Simulation summary

Task: estimate the Tersoff (force field) result for C5Si3 (space group P-43m, no. 215).
Answer: lowest optical phonon at the zone centre (negative if imaginary) 729.7 cm⁻¹

Q: What does PBEsol give for AlGaIn4P6 (space group Cm, no. 8)?
A: The lowest optical phonon at the zone centre (negative if imaginary) is 51.46 cm⁻¹.

Task: estimate the PBEsol result for a 2D sheet of ordered Mg0.5Cd0.5Cl2.
Answer: lowest optical phonon at the zone centre (negative if imaginary) 70.25 cm⁻¹

Q: What does SevenNet-0 (machine-learned potential) give for AgAl3La (space group I4mm, no. 107)?
A: The lowest optical phonon at the zone centre (negative if imaginary) is 72.25 cm⁻¹.

Q: What does PBEsol give for wurtzite indium monoantimonide (ε_biax = -2% in the (0001) plane)?
A: The lowest optical phonon at the zone centre (negative if imaginary) is 26.84 cm⁻¹.

Task: estimate the PET-OMat-S+D3(BJ) (machine-learned potential) result for Cd2IP (space group R3m, no. 160) (-1.5% biaxial strain parallel to (0001), zero out-of-plane strain).
Answer: lowest optical phonon at the zone centre (negative if imaginary) 20.97 cm⁻¹

Q: What does PBEsol give for hexagonal nickel monotelluride (-1% uniaxial deformation along [0001])?
A: The lowest optical phonon at the zone centre (negative if imaginary) is 97.88 cm⁻¹.

Q: What does PBEsol give for AlInN4Sc2 (space group R-3m, no. 166) (+2% uniaxial deformation along [0001])?
A: The lowest optical phonon at the zone centre (negative if imaginary) is 111.5 cm⁻¹, the mean electronic relative permittivity is 8.602 and the long-wavelength refractive index (mean over directions) is 2.933.